crystal, space group, system, theory, remark, result
corundum (Al2O3), -, "Mo_{Al}, defect charge +3, conc. 1E20 cm-3, w/o free-carrier scattering, directional avg.", HSE06 (partly with r2SCAN force constants) + T-matrix and Boltzmann transport, the same calculation in r2SCAN missed its lab check on dopants that give free carriers; may not be converged in the phonon mesh, phonon thermal conductivity at room temperature with the defect's mass mismatch but unchanged force constants 30.2 W/m·K
BN, F-43m, "Ta on B's site, charge +2, no free-carrier scattering, 1e20 defects/cm³", r2SCAN + T-matrix and Boltzmann transport, this method missed its lab check on dopants that give free carriers, phonon thermal conductivity at room temperature with the defect's mass mismatch but unchanged force constants 318 W/m·K
beta-Si3N4, -, "B_{N}, N(2c) site on the C_3 axis, q = 0, B off-center after relaxation, n_def = 1×10²⁰ cm⁻³", r2SCAN + T-matrix and Boltzmann transport, this method missed its lab check; this method makes the pure crystal's conductivity far too high, 300 K lattice thermal conductivity k_⊥c 99.3 W/m·K; c-axis lattice thermal conductivity κ_L at room temperature 200 W/m·K
ZnInGaO4, "R3m, #160", "F_{O}, ordered structure, O site coordinated by 1 Ga and 3 Zn, +1 charge state, electron-phonon scattering neglected, directionally averaged", r2SCAN + T-matrix and Boltzmann transport, "this method missed its lab check on dopants that give free carriers; the defect's scattering is probably a little low; the real, disordered material conducts heat much less well", "κ_ph (T = 300 K, n_def = 1 × 10¹⁷ cm⁻³) 24.8 W/m·K; lattice component of the thermal conductivity at room temperature with 1 × 10¹⁸ defects per cm³ 24.7 W/m·K; 300 K lattice thermal conductivity at a defect density of 1E19 cm-3 24.3 W/m·K; lattice thermal conductivity κ_L (300 K, 1e20 defects/cm³) 21.5 W/m·K; phonon thermal conductivity at room temperature and a defect density of 1 × 10²¹ cm⁻³ 14.5 W/m·K"
monoclinic HfO2, "P21/c, #14", "W_{Hf}, defect charge +2, conc. 1E20 cm-3, w/o free-carrier scattering, directional avg.", PBEsol (partly with r2SCAN force constants) + T-matrix and Boltzmann transport, the same calculation in r2SCAN missed its lab check on dopants that give free carriers; the defect's scattering is probably a little low; the change in the bonds probably reaches beyond the atoms calculated; the host's anharmonic force constants fit less well than usual, lattice thermal conductivity at room temperature with defect scattering from force-constant changes only 12.2 W/m·K
monoclinic Ga2O3, -, "C_{O}, three-coordinate oxygen site bonded to two tetrahedral gallium atoms, charge-neutral, carbon displaced from the site on relaxation, 1 × 10²⁰ defects per cm³, orientationally averaged", PBEsol (partly with r2SCAN force constants) + T-matrix and Boltzmann transport, the same calculation in r2SCAN missed its lab check, phonon thermal conductivity k_ph at room temperature for a Casimir length of 20 nm 5.14 W/m·K; phonon thermal conductivity k_ph at room temperature for a Casimir length of 100 nm 8.21 W/m·K; phonon thermal conductivity k_ph at room temperature for a Casimir length of 1000 nm 12.4 W/m·K
zincblende BAs, -, "N_{i}, charge state -1, free-carrier scattering neglected", HSE06 (partly with r2SCAN force constants) + T-matrix and Boltzmann transport, "the same calculation in r2SCAN missed its lab check on dopants that give free carriers; from a small supercell, whose images affect the defect strongly; rough, as an atom is too loosely held to be harmonic; rough, as it relaxed to another structure than r2SCAN's; that move may be an artifact of one k-point; rough, as its distortion may be an artifact of one k-point", "κ_ph (T = 300 K, n_def = 1 × 10¹⁷ cm⁻³) 1600 W/m·K; lattice component of the thermal conductivity at room temperature with 1 × 10¹⁸ defects per cm³ 1420 W/m·K; 300 K lattice thermal conductivity at a defect density of 1E19 cm-3 739 W/m·K; lattice thermal conductivity κ_L (300 K, 1e20 defects/cm³) 207 W/m·K; phonon thermal conductivity at room temperature and a defect density of 1 × 10²¹ cm⁻³ 74.6 W/m·K"
InAs, -, "Sb_{In}, [defect] = 1×10²⁰ cm⁻³, q = +2, ignoring scattering from mobile carriers", HSE06 (partly with r2SCAN force constants) + T-matrix and Boltzmann transport, the same calculation in r2SCAN missed its lab check on dopants that give free carriers; the defect's scattering is probably a little low, phonon thermal conductivity k_ph at room temperature for a Casimir length of 20 nm 2.97 W/m·K; phonon thermal conductivity k_ph at room temperature for a Casimir length of 100 nm 6.56 W/m·K; phonon thermal conductivity k_ph at room temperature for a Casimir length of 1000 nm 14.1 W/m·K
GaAs, -, "Na_{i}, [defect] = 1×10²⁰ cm⁻³, q = +1, ignoring scattering from mobile carriers", PBEsol (partly with r2SCAN force constants) + T-matrix and Boltzmann transport, the same calculation in r2SCAN missed its lab check on dopants that give free carriers; the defect's scattering is probably a little low, phonon thermal conductivity k_ph at room temperature for a Casimir length of 20 nm 4.90 W/m·K; phonon thermal conductivity k_ph at room temperature for a Casimir length of 100 nm 10.1 W/m·K; phonon thermal conductivity k_ph at room temperature for a Casimir length of 1000 nm 19.1 W/m·K
zincblende SiC, -, "Ni_{Si}, defect conc. 1E20/cm3, q = -1, 3 unpaired e⁻, excl. free-carrier scattering", HSE06 (partly with r2SCAN force constants) + T-matrix and Boltzmann transport, "the same calculation in r2SCAN missed its lab check on dopants that give free carriers; the defect's scattering is probably a little low; leaves out scattering by the defect's spin or reorientation; may not be converged in the phonon mesh; from a small supercell, whose images affect the defect strongly", phonon thermal conductivity k_ph at room temperature for a Casimir length of 20 nm 30.8 W/m·K; phonon thermal conductivity k_ph at room temperature for a Casimir length of 100 nm 68.6 W/m·K; phonon thermal conductivity k_ph at room temperature for a Casimir length of 1000 nm 124 W/m·K
AlN, -, "N vacancy, direction-averaged, defect charge +1, carrier-phonon scattering not included", HSE06 (partly with r2SCAN force constants) + T-matrix and Boltzmann transport, the same calculation in r2SCAN missed its lab check on dopants that give free carriers; the defect's scattering is probably a little low; a lower structure may have been missed; this charge state may not be the stable one, "κ_ph (T = 300 K, n_def = 1 × 10¹⁷ cm⁻³) 340 W/m·K; lattice component of the thermal conductivity at room temperature with 1 × 10¹⁸ defects per cm³ 335 W/m·K; 300 K lattice thermal conductivity at a defect density of 1E19 cm-3 299 W/m·K; lattice thermal conductivity κ_L (300 K, 1e20 defects/cm³) 183 W/m·K; phonon thermal conductivity at room temperature and a defect density of 1 × 10²¹ cm⁻³ 73.4 W/m·K"
C, Fd-3m, "La on C's site, charge -1, no free-carrier scattering, 1e20 defects/cm³", r2SCAN + T-matrix and Boltzmann transport, this method missed its lab check on dopants that give free carriers, phonon thermal conductivity at room temperature with the defect's mass mismatch but unchanged force constants 512 W/m·K; lattice thermal conductivity at room temperature with defect scattering from force-constant changes only 529 W/m·K
wurtzite GaN, P63mc, "Cu on Ga's site, charge -1, 1 unpaired electron, no free-carrier scattering, averaged over directions", HSE06 (partly with r2SCAN force constants) + T-matrix and Boltzmann transport, "the same calculation in r2SCAN missed its lab check on dopants that give free carriers; the defect's scattering is probably a little low; leaves out scattering by the defect's spin or reorientation; rough, as it's largely extrapolated to long waves", phonon thermal conductivity at room temperature and a defect density of 1 × 10²¹ cm⁻³ 21.0 W/m·K
Si, -, "B_{Si}, charge state -1, free-carrier scattering neglected", r2SCAN + T-matrix and Boltzmann transport, this method missed its lab check on dopants that give free carriers, "κ_ph (T = 300 K, n_def = 1 × 10¹⁷ cm⁻³) 165 W/m·K; lattice component of the thermal conductivity at room temperature with 1 × 10¹⁸ defects per cm³ 164 W/m·K; 300 K lattice thermal conductivity at a defect density of 1E19 cm-3 159 W/m·K; lattice thermal conductivity κ_L (300 K, 1e20 defects/cm³) 129 W/m·K; phonon thermal conductivity at room temperature and a defect density of 1 × 10²¹ cm⁻³ 75.2 W/m·K"
GaSb, -, "Ge_{Sb}, [defect] = 1×10²⁰ cm⁻³, q = -1, ignoring scattering from mobile carriers", HSE06 (partly with r2SCAN force constants) + T-matrix and Boltzmann transport, the same calculation in r2SCAN missed its lab check on dopants that give free carriers, phonon thermal conductivity at room temperature with the defect's mass mismatch but unchanged force constants 36.6 W/m·K
InP, -, "Ge_{P}, [defect] = 1×10²⁰ cm⁻³, q = -1, ignoring scattering from mobile carriers", HSE06 (partly with r2SCAN force constants) + T-matrix and Boltzmann transport, the same calculation in r2SCAN missed its lab check on dopants that give free carriers, phonon thermal conductivity at room temperature with the defect's mass mismatch but unchanged force constants 55.2 W/m·K
wurtzite BeO, "P63mc, #186", "Si_{Be}, [defect] = 1×10²⁰ cm⁻³, q = +2, ignoring scattering from mobile carriers", PBEsol (partly with r2SCAN force constants) + T-matrix and Boltzmann transport, the same calculation in r2SCAN missed its lab check on dopants that give free carriers; the defect's scattering is probably a little low; the force constants are rough, 300 K lattice thermal conductivity k_⊥c 206 W/m·K; c-axis lattice thermal conductivity κ_L at room temperature 201 W/m·K
monoclinic ZrO2, -, "Al_{Zr}, defect charge -1, conc. 1E20 cm-3, w/o free-carrier scattering, directional avg.", HSE06 (partly with r2SCAN force constants) + T-matrix and Boltzmann transport, the same calculation in r2SCAN missed its lab check on dopants that give free carriers; the host's anharmonic force constants fit less well than usual, phonon thermal conductivity at room temperature with the defect's mass mismatch but unchanged force constants 10.8 W/m·K
tetragonal rutile SnO2, -, "Hf_{Sn}, direction-averaged, at a neutral defect density of 1e20 cm^-3", HSE06 (partly with r2SCAN force constants) + T-matrix and Boltzmann transport, the same calculation in r2SCAN missed its lab check, phonon thermal conductivity at room temperature with the defect's mass mismatch but unchanged force constants 43.2 W/m·K; lattice thermal conductivity at room temperature with defect scattering from force-constant changes only 44.9 W/m·K
zinc-blende GeSi, F-43m, "interstitial Mg, ordered model, charge +2, no free-carrier scattering", r2SCAN + T-matrix and Boltzmann transport, "this method missed its lab check on dopants that give free carriers; the real, disordered material conducts heat much less well", "κ_ph (T = 300 K, n_def = 1 × 10¹⁷ cm⁻³) 128 W/m·K; lattice component of the thermal conductivity at room temperature with 1 × 10¹⁸ defects per cm³ 127 W/m·K; 300 K lattice thermal conductivity at a defect density of 1E19 cm-3 120 W/m·K; lattice thermal conductivity κ_L (300 K, 1e20 defects/cm³) 85.8 W/m·K; phonon thermal conductivity at room temperature and a defect density of 1 × 10²¹ cm⁻³ 38.8 W/m·K"
cubic AlP, -, "P vacancy, charge state +3, free-carrier scattering neglected", HSE06 (partly with r2SCAN force constants) + T-matrix and Boltzmann transport, the same calculation in r2SCAN missed its lab check on dopants that give free carriers; the defect's scattering is probably a little low; a lower structure may have been missed; this charge state may not be the stable one, "κ_ph (T = 300 K, n_def = 1 × 10¹⁷ cm⁻³) 105 W/m·K; lattice component of the thermal conductivity at room temperature with 1 × 10¹⁸ defects per cm³ 102 W/m·K; 300 K lattice thermal conductivity at a defect density of 1E19 cm-3 80.9 W/m·K; lattice thermal conductivity κ_L (300 K, 1e20 defects/cm³) 36.2 W/m·K; phonon thermal conductivity at room temperature and a defect density of 1 × 10²¹ cm⁻³ 11.6 W/m·K"
zincblende BP, -, "Cu_{i}, [defect] = 1×10²⁰ cm⁻³, q = +1, ignoring scattering from mobile carriers", PBEsol (partly with r2SCAN force constants) + T-matrix and Boltzmann transport, the same calculation in r2SCAN missed its lab check on dopants that give free carriers, lattice thermal conductivity at room temperature with defect scattering from force-constant changes only (defect mass neglected) 305 W/m·K
cubic In2O3, -, "Al_{i}, charge state +3, free-carrier scattering neglected", PBEsol (partly with r2SCAN force constants) + T-matrix and Boltzmann transport, "the same calculation in r2SCAN missed its lab check on dopants that give free carriers; the defect's scattering is probably a little low; rough, as it's largely extrapolated to long waves", phonon thermal conductivity at room temperature and a defect density of 1 × 10²¹ cm⁻³ 4.13 W/m·K